## ordered NiSe0.5S0.5 (space group No. 160), (2+2) SL
r2SCAN meta-GGA results
density: 6.467 g/cm³
mean distance to the nearest neighbour: 2.290 Å
lattice constant a: 9.722 Å
lattice constant c: 12.90 Å
mean distance from S to its 5 nearest neighbours: 2.294 Å
mean distance from Se to its 5 nearest neighbours: 2.401 Å

## ZrTaMo (space group Cmme), 2 + 2 superlattice
DFT (PBE) results
density: 10.87 g/cm³
mean distance to the nearest neighbour: 2.684 Å
lattice constant a: 4.928 Å
lattice constant b: 13.64 Å
lattice constant c: 6.697 Å
mean distance from Ta to its 14 nearest neighbours: 3.103 Å

## TiPtSe2Te2 (space group P3m1), 2 + 2 superlattice
DFT (PBEsol) results
density: 7.855 g/cm³
mean distance to the nearest neighbour: 2.604 Å
lattice constant a: 3.775 Å
lattice constant c: 22.48 Å
mean distance from Pt to its 6 nearest neighbours: 2.579 Å
mean distance from Ti to its 6 nearest neighbours: 2.681 Å

## KLaSb (space group No. 44)
DFT (PBEsol) results
density: 4.772 g/cm³
mean distance to the nearest neighbour: 3.297 Å
lattice constant a: 4.662 Å
lattice constant b: 5.110 Å
lattice constant c: 17.52 Å
mean distance from Sb to its 9 nearest neighbours: 3.446 Å

## CaBr2 (space group Fm-3m)
r2SCAN meta-GGA results
density: 3.657 g/cm³
mean distance to the nearest neighbour: 3.089 Å
lattice constant a: 7.134 Å
mean distance from Br to its 4 nearest neighbours: 3.089 Å
lab value: CaBr2 (orthorhombic, Pnnm): density = 3.353 g/cm³ (298 K)

## Ni2PtSi (space group No. 25)
DFT (PBE) results
density: 11.53 g/cm³
mean distance to the nearest neighbour: 2.432 Å
lattice constant a: 2.732 Å
lattice constant b: 3.382 Å
lattice constant c: 5.309 Å
mean distance from Pt to its 10 nearest neighbours: 2.637 Å

## yttrium scandate (YScO3) (space group No. 164), (2+2) SL
DFT (PBEsol) results
density: 5.043 g/cm³
mean distance to the nearest neighbour: 2.181 Å
lattice constant a: 3.510 Å
lattice constant c: 11.23 Å
mean distance from Y to its 7 nearest neighbours: 2.318 Å
mean distance from Sc to its 7 nearest neighbours: 2.239 Å
lab value: YScO3 (perovskite, Pnma): density = 4.931 g/cm³ (from unit-cell volume)

## manganese arsenide (MnAs) (space group No. 194)
DFT (PBEsol) results
density: 7.283 g/cm³
mean distance to the nearest neighbour: 2.459 Å
lattice constant a: 3.575 Å
lattice constant c: 5.351 Å
mean distance from As to its 6 nearest neighbours: 2.459 Å
lab value: density = 6.18 g/cm³, a = 3.71, c = 5.691 Å (NiAs type, 293 K)

## ordered CoS0.5Se0.5 (space group No. 187)
DFT (PBE) results
density: 7.012 g/cm³
mean distance to the nearest neighbour: 2.372 Å
lattice constant a: 3.467 Å
lattice constant c: 5.208 Å
mean distance from Co to its 8 nearest neighbours: 2.442 Å

## Ba3BiSbSr (space group No. 44), (1+1) SL
DFT (PBE) results
density: 5.228 g/cm³
mean distance to the nearest neighbour: 3.578 Å
lattice constant a: 5.269 Å
lattice constant b: 5.315 Å
lattice constant c: 18.84 Å
mean distance from Bi to its 9 nearest neighbours: 3.734 Å

## AgPt (space group No. 47), (3+3) SL
DFT (PBEsol) results
density: 16.04 g/cm³
mean distance to the nearest neighbour: 2.765 Å
lattice constant a: 2.784 Å
lattice constant b: 3.963 Å
lattice constant c: 8.529 Å
mean distance from Pt to its 12 nearest neighbours: 2.796 Å

## C2NbTa2V (space group No. 156), (2+2) SL
DFT (PBE) results
density: 11.01 g/cm³
mean distance to the nearest neighbour: 2.150 Å
lattice constant a: 3.083 Å
lattice constant c: 19.42 Å
mean distance from Nb to its 3 nearest neighbours: 2.184 Å
mean distance from V to its 3 nearest neighbours: 2.084 Å

## rutile HfO2 (space group P42/mnm)
DFT (PBEsol) results
density: 9.444 g/cm³
mean distance to the nearest neighbour: 2.076 Å
lattice constant a: 4.811 Å
lattice constant c: 3.198 Å
mean distance from Hf to its 6 nearest neighbours: 2.077 Å
lab value: HfO2 (phase not stated): density = 10.2 g/cm³

## MoWN2 (space group P-6m2), 2 + 2 superlattice
DFT (PBE) results
density: 12.61 g/cm³
mean distance to the nearest neighbour: 2.177 Å
lattice constant a: 2.853 Å
lattice constant c: 11.50 Å
mean distance from Mo to its 6 nearest neighbours: 2.188 Å
mean distance from W to its 6 nearest neighbours: 2.185 Å

## As4BaCd4Sr (space group No. 164), (1+1) SL
r2SCAN meta-GGA results
density: 6.026 g/cm³
mean distance to the nearest neighbour: 2.846 Å
lattice constant a: 4.517 Å
lattice constant c: 15.19 Å
mean distance from Ba to its 6 nearest neighbours: 3.317 Å
mean distance from Sr to its 6 nearest neighbours: 3.205 Å

## SnGeSTe (space group Pmc21)
rev-vdW-DF2 results
density: 5.373 g/cm³
mean distance to the nearest neighbour: 2.652 Å
lattice constant a: 4.021 Å
lattice constant b: 4.913 Å
lattice constant c: 10.98 Å
mean distance from S to its 3 nearest neighbours: 2.566 Å